[LDA] anatase TiO2 with 2 Mg for Ti and 4 Ta for Ti in 12 formula units, lowest arrangement found, stress-free, space group P-1, the ideal anatase cell's axes a ≤ b, single domain at 0 K and fixed strain (remark: the same calculation in r2SCAN+rVV10 missed its lab check): mean static relative permittivity = 31.4, zero-frequency relative permittivity along a = 40.4, static dielectric constant along b = 34.9, static dielectric tensor component εcc = 19.0